Within vdW-DF-cx, CuZn2GaTe4 in I-42m is found to have an average volume per atom of 28.0 Å3/atom. PbTiAs₂O₈ in C2/m (+4.5% (010) biaxial strain) was studied in r²SCAN, where its average volume per atom equals 15.0 Å3/atom.